| crystal | space group | case | theory | volume [Å³/atom] |
|---|---|---|---|---|
| Cu2CsP | I4_1/amd | pressure: 0.5 GPa | WC | 28.6 |